First-principles data

compound  space group  case  functional  remark  vacuum work function [eV]
(100) tetragonal Ir3Rh surface  I4/mmm, tetragonal  thickness t = 9.5 Å  BEEF-vdW  -  5.6
(100) tetragonal Y2Pd2Au surface  P4/mbm, tetragonal  thickness t = 3.7 Å  rMS-RPBEl  -  3.5
(11-20) trigonal Co2PtNiCu4 surface  P3m1, trigonal  thickness t = 3.8 Å  r²SCAN+rVV10  -  4.6
(100) tetragonal Ba2TaS2Se2 surface  I4/mmm, tetragonal  thickness t = 11.9 Å  rev-vdW-DF2  -  3.6
ScZr3In3  P63/m  (0001) surface, 7.3 Å film  PBEsol  -  4.1
(110) tetragonal InSn2Se4 surface  I-42d, tetragonal  thickness t = 10.4 Å  PBEsol  -  5.1
monoclinic ZrVS2Se2  P2/m, monoclinic  two-dimensional crystal, 1 ML  TASK  -  6.0
(110) cubic BaCd surface  Pm-3m, cubic  thickness t = 5.9 Å  HSE06  -  2.4
(001) tetragonal ErTiSi surface  P4/nmm, tetragonal  thickness t = 7.5 Å  r²SCAN  doubtful: the cell isn't fully relaxed  2.8
SrCa2Al  -  (110) slab, thickness ≈ 8 Å, indices referred to the ordered cell, Sc substituted for the outermost Ca  HSE06  -  3.1
(10-10) trigonal Ti3MoAl2 surface  P-3m1, trigonal  thickness t = 15.4 Å  r²SCAN+rVV10+SOC  -  4.0
ZrTiTe3  P21/m  (010) surface, 7.6 Å film  PBEsol  -  4.6
SrIr2As2  I4/mmm  (100) surface, 8.1 Å film  PBEsol  -  3.9
(110) CsCl-type CaPd surface  -  thickness t = 14.7 Å  vdW-DF-cx  -  3.2
(0001) trigonal Pt7Ag2 surface  P-31m, trigonal  thickness t = 6.9 Å  r²SCAN+SOC  -  5.7
(101) tetragonal YTi2Rh3 surface  P4/mmm, tetragonal  thickness t = 8.8 Å  r²SCAN  -  3.6
TiMo3  P21/m  (010) surface, 4.4 Å film  r²SCAN  -  4.5
orthorhombic NbMoSe3Te  Pmn21, orthorhombic  two-dimensional crystal, 1 ML  HISS  doubtful  5.8
BaNiO2  -  (100) slab, around 14 Å in thickness  PBEsol  -  3.3
monoclinic NbSn3S8  P2/m, monoclinic  two-dimensional crystal, 1 ML  HSEsol  -  5.8
WIr3  -  (100) slab, t_film ≈ 9 Å, surface ∥ parent {0001}_hex, Rh replacing the outermost Ir  PBEsol  -  5.2
(10-11) rhombohedral Pd6Ga8Al surface  R-3, rhombohedral  thickness t = 11.7 Å  HISS  -  4.4
(0001) rhombohedral Rh3Ga2Al2 surface  R-3m, rhombohedral  thickness t = 20.2 Å  PBEsol  -  4.8
(010) orthorhombic MoCS surface  Cmc21, orthorhombic  thickness t = 15.1 Å  r²SCAN  -  4.8